Task: estimate the harmonic transition-state theory on rev-vdW-DF2 result for the reaction MoH2Cp2* + H* → MoH2(Cp)* + CpH* on Mo(111) (remark: this method missed its lab check on barriers; the saddle is only one stage's, and another may be higher; the barrier may be far too high, as the path may not begin at the reactant's lowest pose; DFT didn't follow the whole path).
Answer: log10(k$_{rev}$/s⁻¹) at 300 °C, per site at unit coverages 0.0